Simulation summary

Task: estimate the DFT-r2SCAN result for orthorhombic CdNi2 (space group Pnma).
Answer: crystal density 9.612 g/cm3, average nearest-neighbour interatomic distance 2.526 angstrom, lattice constant a 5.300 angstrom, b 3.818 angstrom, lattice parameter c 7.848 angstrom and ⟨dNN⟩ (Cd site, 12-fold coordination) 2.676 angstrom

Q: What does HSE06+D3 give for C6H5FN2S2 (space group P21/c)?
A: The crystal density is 1.671 g/cm3, the average nearest-neighbour interatomic distance is 1.250 angstrom, the lattice constant a is 5.840 angstrom, the b is 17.70 angstrom, the lattice parameter c is 7.374 angstrom and the conventional unit-cell parameter β is 101.1 deg.